Simulation summary

| compound | space group | theory | result |
|---|---|---|---|
| Y3Mg3Pd2Ga | P-62m | r2SCAN | worst-axis resistivity scaling figure of merit ρ0 × λ 30.2 ×10⁻¹⁶ Ω m² |
| copper indium tin selenide (Cu2InSnSe4) | #121 | r²SCAN+rVV10 | worst-axis resistivity scaling figure of merit ρ0 × λ 79.7 ×10⁻¹⁶ Ω m² |
| intermetallic Ba3Rh4Cu2 | #12 | r2SCAN | worst-axis resistivity scaling figure of merit ρ0 × λ 114 ×10⁻¹⁶ Ω m² |
| iron aluminum germanide (Fe3Al2Ge) | #194 | r2SCAN | worst-axis resistivity scaling figure of merit ρ0 × λ 33.8 ×10⁻¹⁶ Ω m² |
| intermetallic BaMg9Ga3 | #12 | r2SCAN | worst-axis resistivity scaling figure of merit ρ0 × λ 24.1 ×10⁻¹⁶ Ω m² |
| intermetallic Y2Al3 | #43 | r2SCAN | worst-axis resistivity scaling figure of merit ρ0 × λ 37.1 ×10⁻¹⁶ Ω m²; degree of spin polarization of the current 10 % |
| Mn5As | Cmmm | r2SCAN | worst-axis resistivity scaling figure of merit ρ0 × λ 31.5 ×10⁻¹⁶ Ω m²; degree of spin polarization of the current -6 % |
| scandium hafnium rhodium silicide (ScHfRh4Si2) | #38 | r2SCAN | worst-axis resistivity scaling figure of merit ρ0 × λ 31.4 ×10⁻¹⁶ Ω m² |
| Sr2Pt2Ge | C2/c | r2SCAN | worst-axis resistivity scaling figure of merit ρ0 × λ 48.9 ×10⁻¹⁶ Ω m² |
| intermetallic La4Mg7Sn6 | #12 | r2SCAN | worst-axis resistivity scaling figure of merit ρ0 × λ 71.1 ×10⁻¹⁶ Ω m²; degree of spin polarization of the current 5 % |
| intermetallic Y2Au3GaAl4 | #115 | r2SCAN | worst-axis resistivity scaling figure of merit ρ0 × λ 24.3 ×10⁻¹⁶ Ω m² |
| intermetallic La8RhIr3Au3 | #166 | r2SCAN | worst-axis resistivity scaling figure of merit ρ0 × λ 43.5 ×10⁻¹⁶ Ω m² |